a bilayer of WSiGeN4 (N-Si-N-W-N-Ge-N from the bottom) on MoSi2N4 in AbBcBbA AcCbCcA stacking (stacking written from the bottom layer up, anion sites capitalized, lattice mismatch fully accommodated by strain) was studied in DFT-LDA (remark: not checked against measurements), where its energy relative to AbBcBbA BaAcAaB stacking equals 66.96 meV per unit cell, its interlayer distance between facing atomic planes equals 3.620 Å and its out-of-plane potential difference (top minus bottom, in vacuum) equals -542.8 mV.